| Compound | Case | Theory | Remark | Shortest bond length Xe-F [Å] | Longest bond length Xe-F [Å] | Height above the adsorbate-free surface's top heavy atom [Å] |
|---|---|---|---|---|---|---|
| bare monoclinic HfO2(001) | Xe atom (bonded to 2 F) of intact adsorbed XeF2, coverage 0.95 per nm² | r2SCAN+rVV10 | the surface is metastable, as it has a lower form; at best metastable, as a reacted form is lower | 1.97 | 2.11 | 2.5 |